Computed values

A Si atom (bonded to O and 3 C) of intact adsorbed SiMe3(OEt) on uncovered (0001) face of ruthenium (surface coverage 0.99 nm⁻²) was studied in RPBE ΔSCF on r2SCAN+rVV10 geometries (remark: not checked against measurements; at best metastable, as a reacted form is lower; the hole is probably overscreened in this small cell), where its core-level Si 2p3/2 binding-energy shift (relative to Si bonded to O and 3 C in gaseous SiMe3(OEt), after adding the adsorbate-free surface's work function) equals 0.00 eV.

The reaction O-H* + BCl3 → O-BCl2* + HCl on a-Si2N2O (NH2: 1.7 nm⁻², OH: 3.4 nm⁻², NH: 3.4 nm⁻²) (surface cell area 1.18 nm², p = 10 Pa) was studied in transition-state theory on HSE06-D3(BJ)//r2SCAN+rVV10 (remark: r2SCAN+rVV10 missed its lab check on sticking probabilities; a lower path may exist; a proton moves first, over the path's highest saddle; its edge-sharing tetrahedra may be unusually reactive; one patch of a glass that a learned potential made; the adsorbed by-product has given its proton to another atom; the slab has a lower form), where its log10 of the reverse rate constant in s⁻¹ (250 °C) equals 10.0.

Within rev-vdW-DF2, CH3C-covered Cu(111) (A = 0.9 nm²) is found to have a mean formation energy per adsorbate (1.1 per nm², against CH4(g) and H2(g)) of 2.84 eV, a mean formation energy per adsorbate (2.2 per nm², against CH4(g) and H2(g)) of 2.81 eV, a mean formation energy per adsorbate (3.3 per nm², against CH4(g) and H2(g)) of 2.80 eV, a mean formation energy per adsorbate (4.4 per nm², against CH4(g) and H2(g)) of 2.78 eV, a mean formation energy per adsorbate (5.5 per nm², against CH4(g) and H2(g)) of 2.84 eV and a mean formation energy per adsorbate (6.7 per nm², against CH4(g) and H2(g)) of 2.90 eV.

Within r2SCAN+rVV10//rev-vdW-DF2, Al(N(CH3)2) adsorbed on Mo(321) (remark: the same calculation in rev-vdW-DF2 missed its lab check) is found to have a formation energy (against Al(s), CH4(g), NH3(g) and H2(g)) of -0.74 eV.